According to r2SCAN+SOC, a (1 1 0)-oriented TiTa2 surface (space group I4/mmm) (9.3-Å-thick slab) has a work function of 4.8 eV.
According to HSE06, Fe4Co3NiB4 (space group Amm2) (remark: doubtful: the cells may be in different spin or electronic states, so their differences needn't come from the stated change) has a density of states within about 0.4 eV of the Fermi level of 0.267 states/eV per atom, a spin polarisation near the Fermi level of -13.32 % and a largest spin moment on one atom of 2.916 μB.
According to LAK, Cu2HgSnSe3S (space group Cm) (remark: doubtful: it includes the strain energy of another functional's geometry) has an energy of mixing from Cu2HgSnSe4 and Cu2HgSnS4 in the I-42m structure of 2.625 meV/atom.
At the r²SCAN level, the (100) surface of KAgF5 (space group C2/m) (12.7 Å film) shows a mean distance to the nearest neighbour of 2.054 Å, a distance between the film's outermost nuclei of 10.95 Å and a shortest distance between two atoms of 1.906 Å.
At the r²SCAN level, Ga substituting for Si (next to 3 Ge and 1 Si) in Ge3Si (space group C2) (1 in 6) shows a computed widest gap near the Fermi level of 0.794 eV and a computed gap between filled and empty levels of 0.000 eV.
At the GGA-PBEsol level, a (10-10)-oriented Y3AsS2 surface (space group P-3m1) (13.6-Å-thick slab) shows a surface energy of 1.3 J/m².
According to GGA-PBEsol, a Sc atom occupying a Ta lattice site in Ta2VRh (space group P4_2/mmc) (1 in every 16 substituted) has a substitution energy of 0.3 eV.
At the r²SCAN level, a neutral Ru vacancy (8-fold site) in Ru3Ir2Cu2Al3 (space group P-1) (30-atom cell) shows a mean outward shift of the defect site's first shell of neighbours of -0.112 Å and a largest shift of a host atom of 0.172 Å.
At the HSE06 level, a (11-20) thin film of MgZn3Te4 (film thickness ~11 Å) shows an ionization energy of 5.9 eV.
At the HSE06 level, a neutral Si vacancy (next to 8 Nb and 2 Si) in Nb4VSi3 (space group C2/c) (32-atom cell) shows a density of states within about 0.4 eV of the Fermi level of 0.432 states/eV per atom.
According to GGA-PBEsol, YMoN3 (space group Ama2) has a volume of 14 Å³ per atom.
According to HSE06, a (1 1 0)-oriented Co2NiGa3 surface (space group P4/mmm) (7.9-Å-thick slab) (remark: doubtful) has a work function of 4.6 eV.
According to mBEEF, the (11-20) surface of FrLuSe2 (space group R-3m) (8.2 Å film) (remark: doubtful: it includes the strain energy of another functional's geometry) has a surface energy of 0.3 J/m².
According to r²SCAN, a (1 1 0)-oriented Sc3PdO surface (space group Cmcm) (6.4-Å-thick slab) has a density of states within about 0.2 eV of the Fermi level of 0.768 states/eV per atom.
According to HSE06, the (11-20) surface of K4ZnSb2 (space group R-3m) (5.9 Å film) has a mean distance to the nearest neighbour of 2.977 Å, a distance between the film's outermost nuclei of 3.479 Å and a shortest distance between two atoms of 2.481 Å.
At the GGA-PBEsol level, Ba3SrSe3Te (space group Pmmm) shows a formation energy of -2.0 eV per atom.